First-principles data

Q: What does DD-r²SCAN give for a Sn–Na defect pair ($\mathrm{Sn_{Si}}$–$\mathrm{Na_{i}}$) in α-quartz SiO$_{2}$ (global-minimum configuration found for each charge state) (remark: the supercell may bias an open shell's anisotropy; depends on the cell's size; not checked against measurements)?
A: The slope of the formation energy with tensile biaxial strain in the (001) plane (charge 0) is -154 meV/%, the slope of the formation energy with tensile strain under uniaxial stress along [100] (charge 0, minimum over orientations) is -113 meV/% and the slope of the formation energy with tensile strain under uniaxial stress along [100] (charge 0, maximum over orientations) is -31 meV/%.

Q: What does r2SCAN give for a Ca–Hf defect pair ($\mathrm{Ca_{Al}}$–$\mathrm{Hf_{Al}}$) in alpha-Al$_{2}$O$_{3}$ [R$\bar{3}$c, No. 167] (global-minimum configuration found for each charge state) (remark: the supercell may bias an open shell's anisotropy; not checked against measurements)?
A: The slope of the formation energy with tensile biaxial strain in the (001) plane (charge +1, Fermi level at the valence band top) is -567 meV/%, the slope of the formation energy with tensile strain under uniaxial stress along [100] (charge +1, Fermi level at the valence band top, minimum over orientations) is -225 meV/% and the slope of the formation energy with tensile strain under uniaxial stress along [100] (charge +1, Fermi level at the valence band top, maximum over orientations) is -183 meV/%.

Q: What does HSE06 give for a S–S defect pair ($\mathrm{S_{O}}$–$\mathrm{S_{O}}$) in baddeleyite-type HfO$_{2}$ (global-minimum configuration found for each charge state) (remark: the supercell may bias an open shell's anisotropy; not checked against measurements)?
A: The slope of the formation energy with tensile biaxial strain in the (001) plane (charge -1, Fermi level at the valence band top) is -543 meV/% and the slope of the formation energy with tensile strain under uniaxial stress along [100] (charge -1, Fermi level at the valence band top) is -111 meV/%.